Computed values

PbTi2SnO6 (space group No. 38), -0.5% uniaxial strain along [100] | DFT-PBEsol (remark: doubtful) | electron band mass: 1.10 m₀
Ti3MoSe6 (space group No. 148) | DFT-HSE06 (remark: doubtful) | net spin moment: 0.00 μ_B/atom
Ba4CuAuSb2 (space group No. 123), on the lattice of Ba4CuAuAs2 | BEEF-vdW | computed lowest direct bandgap: 0.783 eV
Cu3Si2GeP6 (space group C2) | SevenNet-l3i5 (machine-learned potential) | lowest optical-branch frequency at the BZ center (negative for an imaginary mode): 68.82 cm-1
Hf3ZrC3N (space group No. 38) | DFT-r2SCAN | formation energy: -1.42 eV per atom
HfCo7 (space group No. 187) | DFT-PBEsol | DOS within ~0.2 eV of EF: 1.115 states/eV per atom | electron spin polarization in an energy window around EF: -57.96 % | shear modulus (VRH average): 72.23 GPa | polycrystalline Young's modulus (Hill): 194.6 GPa | C11: 292.1 GPa | C12: 192.7 GPa
ordered Mg0.25Hg0.75Se (space group No. 7), +2% uniaxial strain along [001], other dimensions held | DFT-r2SCAN | nearest-neighbor distance averaged over all atoms: 2.643 angstrom | minimum first-shell distance around Hg: 2.684 angstrom | longest Hg bond length in the first coordination shell: 2.709 angstrom
Au2SiTe3 (space group No. 8) | SevenNet-0 (machine-learned potential) | volume: 30.2 A^3/atom
Zr6O2N (space group No. 162) | WC | computed E_gap: 0.00 eV
Au2Cu2SnBi (space group No. 65) | DFT-r2SCAN (remark: doubtful) | E − E(I4mm ordering): -6.198 meV/atom
calcium thiosilicate (Ca2SiS4) (space group No. 11), on the lattice of Sr2SiS4 | DFT-HSE06 | nearest-neighbor distance averaged over all atoms: 2.337 angstrom | average distance from the Ca site to its 6 nearest neighbors: 3.023 angstrom
Sr2MoCdO6 (space group No. 225) | M06-HF | computed E_gap: 10.32 eV
LaSH (space group No. 187) | SCAN+rVV10 | electron band mass: 0.40 m₀
ZnHf4In5 (space group No. 123) | DFT-HSE06 | formation energy: -0.13 eV per atom
Mn2CrTiS6 (space group R3) | DFT-r2SCAN (remark: not the ground state) | volume: 18.0 A^3/atom
B1 aluminum nitride, -1.5% uniaxial strain along [001] | TASK | hole effective mass (harmonic mean over directions): 0.589 m₀